Simulation summary

## polar orthorhombic (Pca21) ZrO2 with Ti on 18.8% of the cation sites, stress-free, one quasi-random Zr26Ti6O64 cell, single domain, axis 1 the long one and 3 along the polarization as counted from fluorite
r²SCAN results
remark: not checked against measurements
stiffness coefficient C11: 180 GPa
stiffness coefficient C22: 342 GPa
stiffness coefficient C33: 340 GPa
stiffness coefficient C23: 103 GPa
stiffness coefficient C13: 30 GPa
stiffness coefficient C12: 61 GPa

## monoclinic HfO2, N–Si complex (N_O–Si_Hf), charge +2, spin 1/2, on the O site with 3 Hf at a mean 2.08 Å, about C1 symmetry, nucleus: O with 1 N at 1.36 Å and 2 Hf at 2.07 to 2.18 Å, 1.36 Å from the atom with the most spin
DD-PBE0 on HSE06 geometries results
Fermi contact hyperfine coupling a_iso of ¹⁷O: -17.7 MHz
¹⁷O dipolar hyperfine coupling T (A∥ = a_iso + 2T): -31.6 MHz
eQV_zz/h at the ¹⁷O nucleus: -10.9 MHz
spin density integrated over the atom's Voronoi cell: 0.173 electrons

## a-InGaZnO4 (low density, 5.53 g/cc), O atom (bonded to 2 In and 1 Ga; 3.57 Å from the defect) at interstitial H (charge -1; as a hydroxyl; nearest metals Ga at 2.4 Å, In at 2.6 Å, In at 2.7 Å, Ga at 2.7 Å and Ga at 2.9 Å)
HSE06 on r2SCAN geometries results
remark: such values missed their lab check; a learned potential made the glass; metals trap two of the electrons, and in HSE06 such forms are almost never as stable as charge +1
¹⁷O NMR quadrupolar coupling parameter C_Q: 3.56 MHz

## clean Y2O3(111) surface of the bixbyite phase, reaction Y* + AlCl3(g) → [1 Al in Y's place]* + YCl3(g) at a top Y atom (originally bonded to 5 O), A = 1.94 nm² per surface cell
r2SCAN+rVV10 results
remark: not checked against measurements
reaction energy of the conversion: 0.62 eV

## Si-I, interstitial C atom, charge +1, C2v symmetry, local vibrational mode: the highest of 2, mainly a stretch of Si-C
r²SCAN results
proportion of the vibrational mode's kinetic energy localised on the carbon of the defect: 0.73
squared amplitude of the normalized mass-weighted eigenvector on a Si atom 1.77 Å from the defect C: 0.26
angle between ⟨100⟩ and the displacement of the defect C atom: 4 deg

## an interstitial O2 molecule in amorphous Ga2O3, charge -2, as a peroxide ion, with O bonded to Ga at 1.92 Å, Ga at 2.20 Å, and O bonded to Ga at 1.91 Å, Ga at 2.13 Å
r²SCAN results
remark: a learned potential made the glass
bond length d(O-O): 1.477 angstrom
harmonic frequency of the defect's highest localized mode with the host clamped: 875 cm⁻¹
average net Bader charge on that O: -0.70 e

## interstitial hydrogen in the asymmetric Σ75 52.2° grain boundary (3 -4 0)/(2 -11 10) of body-centred cubic molybdenum, stability rank 24 (of 210 sites, from the most stable down) by ML interatomic potential, 0.67 solute atoms per nm² of area
r2SCAN + Landauer transport results
remark: this method missed its lab check on pure metals' clean boundaries
change in specific resistance relative to the clean grain boundary: 0.024 fΩ m²
area-specific resistance: 0.969 fΩ m²
R̄ (incident from (3 -4 0) grain): 53.6 %
R̄ (incident from (2 -11 10) grain): 52.9 %
area-normalised Landauer conductance, G/A: 0.5501 ×10¹⁵ S/m²

## bare monoclinic WO3(001), ordered monolayer of the thiol C10H5F17S (R-SH → RS* + H*, R = 1H,1H,2H,2H-perfluorodecyl, H* on a surface anion), 1.84 molecules per nm², 1 per cell
rev-vdW-DF2 results
remark: not checked against measurements; protons moved, so the layer isn't quite the equation's product
per-molecule reaction energy ΔEr (from the uncoated surface and gaseous reactant, ΔEr < 0 favorable): -1.65 eV
areal reaction energy ΔE/A (uncoated surface and gas as reference, ΔE < 0 favorable): -3.0 eV/nm²

## interstitial H near the interface of amorphous Al2O3 on amorphous In3GaZn2O8, 0.5 Å into the amorphous In3GaZn2O8 from interface 1, bonded to 1 O at charge +1, bonded to 1 In + 1 Zn at charge -1
TASK results
remark: one site in one model; one charge is only metastable; its depth differs with its charge; the same calculation in HSE06 missed its lab check
defect level (+1/0) above EV of a-In3GaZn2O8: 4.43 eV

## gas-phase dissociative electron attachment e⁻ + Sc(vinyl)Cl2 → ScCl2 + C2H3⁻
B2GP-PLYP-D3(BJ)//ωB97X-D3(BJ) results
remark: not checked against measurements
Eth (thermochemical, 0 K): 3.10 eV

## reaction 3 Ir(CH2CHCH2)(CO)3(g) + SiH2Cl2(g) → Ir3Si(s) + 3/2 CH3CHCH2(g) + 3/2 CH2CCH2(g) + 9 CO(g) + 2 HCl(g)
CCSD(T) with measured sublimation enthalpies and rev-vdW-DF2's formation energy of the solid results
ΔHr at 298 K: 4.79 eV

## monoclinic (P21/c) HfO2 with Pb on 3.12% of the cation sites and compensating vacancies on 1.56% of the O sites, stress-free, one quasi-random Hf31PbO63 cell
HSE06 on r2SCAN+rVV10 geometries results
remark: not checked against measurements
HOMO offset relative to the polar orthorhombic Pca2_1 phase, with levels aligned at the anions: 0.08 eV
CBM relative to the polar Pca21 phase's CBM, anion-aligned: -0.09 eV

## the reaction W(N(CH3)2)* → W* + N(CH3)2* on W(110)
optB88-vdW//rev-vdW-DF2 results
remark: the same calculation in rev-vdW-DF2 missed its lab check
forward activation barrier from the adsorbed reactant: 0.58 eV

## clean silicon (001) 2×1 surface with one carbon atom just beneath the site, reaction PH3(g) → PH2* + H* (dissociative adsorption) at the two atoms of one dimer (bare Si and bare Si), lateral cell area of 2.36 nm²
HSE06-D3(BJ)//r2SCAN+rVV10 results
remark: not checked against measurements; the adsorbed state is at another site
pre-reaction adsorption energy, negative when bound: -1.37 eV

## sphalerite-type GaN with Sc occupying 50% of the cation sublattice, fully relaxed, single Ga24Sc24N48 SQS
LDA results
remark: not checked against measurements
energy above the wurtzite phase: 30.3 meV per formula unit

## gas-phase dissociative ionization e⁻ + Ru(CO)3(NCMe) → Ru(CO)2(NCMe)⁺ + CO + 2 e⁻, NCMe: acetonitrile
r2SCAN-D4//ωB97X-D3(BJ) results
remark: not checked against measurements
Eth (thermochemical, 0 K): 8.41 eV

## the reaction Ru(dmpd)2* + O* → Ru(CH3C(CH2)CHC(CH2)CH2)(dmpd)* + OH* on Ru(10-15), dmpd: 2,4-dimethylpentadienyl
optB88-vdW//rev-vdW-DF2 results
remark: the same calculation in rev-vdW-DF2 missed its lab check; a much lower path may exist
reaction barrier referenced to the separately adsorbed reactants: 2.17 eV

## α-cristobalite SiO2(101) with 2.4 OSiMe3 and 2.4 OH per nm², O atom (in C2H4O2; bonded to C, and to Si of the surface; accepting an H bond from O) of reacted acetic acid (turned into C3H7O2 (with CH3 from the slab, on Si)), coverage 0.61 per nm²
r2SCAN ΔSCF on r2SCAN+rVV10 geometries results
remark: not checked against measurements; one of several forms of this termination; other products may be lower
O 1s BE shift (reference: O attached to C in AcOH vapor): -1.31 eV
initial-state term of ΔEB(O 1s) relative to O attached to C in AcOH gas: 0.17 eV
O 1s final-state shift (screening part only) vs. C-bonded O in AcOH(g): -1.48 eV

## amorphous indium-gallium oxide (1:1 In:Ga), O atom (bonded to 3 In and 1 Ga; 3.32 Å from the defect) at an O vacancy (charge 0; the missing O was bonded to 1 In and 2 Ga; nearest metals Ga at 1.7 Å, Ga at 1.7 Å, In at 2.5 Å, In at 2.9 Å and Ga at 3.2 Å)
r²SCAN results
remark: not checked against measurements; a learned potential made the glass; with the core hole its sign may differ
O 1s binding energy shift in the initial-state approximation, relative to the O mean in the pristine film: 0.42 eV
O 1s binding energy shift in the initial-state approximation, relative to the same atom without the defect: 0.05 eV

## Mg3Au (P63/mmc, #194), at the r2SCAN equilibrium geometry
PBEsol + Boltzmann transport with a constant mean free path results
remark: not checked against measurements
three-axis average of the transverse orbital MR at a field-mean free path product of 100 T nm: 1.9 %
three-axis average of the transverse orbital MR at a field-mean free path product of 1000 T nm: 41 %
relative resistivity change from orbital motion in a longitudinal magnetic field, averaged over three axes at Bℓ = 100 T nm: 0.82 %
relative resistivity change from orbital motion in a longitudinal magnetic field, averaged over three axes at Bℓ = 1000 T nm: 13 %

## bare TiN(100), butylphosphonic acid adsorbed, 1.16 nm² cell, gas at 10 Pa
transition-state theory on rev-vdW-DF2//r2SCAN+rVV10 results
remark: not checked against measurements; the adsorbed molecule has all but reacted
log10 of the fractional coverage of physisorbed or chemisorbed intact molecules in equilibrium with the gas at 250 °C, not counting reactions: -3.6

## amorphous indium-gallium oxide (3:1 In:Ga), In atom (bonded to 6 O; 3.69 Å from the defect) at interstitial H (charge +1; as a hydroxyl; nearest metals In at 2.7 Å, In at 2.8 Å, In at 2.8 Å, Ga at 3.0 Å and In at 3.2 Å)
r²SCAN results
remark: such values missed their lab check, which had only other elements; a learned potential made the glass; includes a lasting rearrangement of the glass
C_Q (e²qQ/h) of ¹¹⁵In: 147 MHz
EFG tensor asymmetry: 0.77

## gaseous Ta(CH3)Cl4
ωB97X-D3(BJ) results
dipole moment μ: 1.41 D

## reaction Mo(NH2)Cp2* → MoCp2* + NH2* on Mo/N-terminated β-Mo2N(001)
harmonic transition-state theory on rev-vdW-DF2 results
remark: this method missed its lab check on barriers
log₁₀ of the forward rate constant kf (s⁻¹) at 200 °C: 8.3
log₁₀ of the forward rate constant kf (s⁻¹) at 300 °C: 9.2
log₁₀ of the forward rate constant kf (s⁻¹) at 400 °C: 9.8
log10 of the site-normalized backward rate constant in s⁻¹ at unit coverages, 300 °C: 6.6

## the reaction WO2F2* → WOF2* + O* on Si-terminated tetragonal WSi2(112)
harmonic transition-state theory on RPBE//rev-vdW-DF2 results
remark: the surface itself rearranges
log10 of the site-normalized backward rate constant in s⁻¹ at unit coverages, 300 °C: 9.5

## Si–N bond cleavage by H3PO4 together with H3O⁺ in the silicon nitride cluster model Si(NHSiH3)2F-NHSiH3 in aqueous solution, 1 M pre-complexed etchant, +3 explicit H2O, associative route
ωB97M-V/SMD//B3LYP-D4 results
remark: this method missed its lab check; ωB97M-V's Si-N barriers are far below those from measured etch rates
ΔG‡ component at 25 °C from the electronic energy in vacuum: -69.2 kJ mol⁻¹
continuum solvation correction ΔΔG_solv to the free-energy barrier at 25 °C: 25.3 kJ mol⁻¹
zero-point correction to the Gibbs free energy barrier at 25 °C: 9.8 kJ mol⁻¹
thermal contribution to the activation enthalpy (excluding zero-point energy) at 25 °C: 1.1 kJ mol⁻¹
entropic component of the activation free energy (−TΔS, 25 °C): 53.6 kJ mol⁻¹

## MoSi2 (I4/mmm, #139), unsupported Ø 0.56 nm nanowire with [100] axial orientation, made, 6 atoms per unit cell, composition Mo2Si4
RPBE on rescaled r2SCAN geometries results
remark: partly reconstructed from the ideal cut
smearing-broadened DOS(EF) for an in-gap Fermi level: 0.297 states/(eV atom)

## Si substituting for Al at the metastable form of the coincidence interface of RuAl(110) with O-terminated α-quartz SiO2(0001), substituting on the most compressed Al site, one solute atom per 1.26 nm², matched at 10:6 surface cells, rotated by 0°, SiO2 strained by 1.1% and -1%
r²SCAN results
remark: not checked against measurements; an idealized interface, with no sites tried inside the SiO2; the partner has distorted; the clean interface may be only metastable; may not be fully relaxed; the host has moments that may be an artifact; the interface was relaxed in a higher electronic state
segregation energy E_seg (zero: solute substituting in bulk RuAl, negative: bound): -0.27 eV

## bulk solid CdF2 (Fm-3m), etch reaction CdF2(s) + HCl(g) → CdFCl(g) + HF(g)
RPBE//r2SCAN+rVV10 results
remark: only r2SCAN+rVV10 has a lab check's verdict
net reaction energy per atom removed: 0.73 eV

## product complex of the gas-phase protolysis Ni(CH2CHCH2)Cp + HI → NiCpI + CH3CHCH2, total electron spin 0
ωB97X-D3(BJ) results
H–C distance (bond formed in the reaction): 1.10 angstrom
Mayer bond order (MBO) of the H–C bond created during the reaction: 0.96

## CH2C(CH2)NH2 on Cu(111)
optB88-vdW//rev-vdW-DF2 results
remark: the same calculation in rev-vdW-DF2 missed its lab check
formation energy relative to CH4(g), NH3(g) and H2(g): 2.93 eV

## inward diffusion of F at the Si-terminated C54-TiSi2(111) surface, axes a < b < c, the most weakly bound atom of an adsorbed layer of 4.4 F atoms/nm² (3 per cell), with the others left on the surface, from its most stable site up to 2.15 Å deep to that 2.15 to 4.3 Å deep
RPBE on rescaled rev-vdW-DF2 geometries results
remark: not checked against measurements; the clean surface is partly reconstructed; a lower route may have been missed
overall electronic energy barrier (w/o ZPVE): 0.31 eV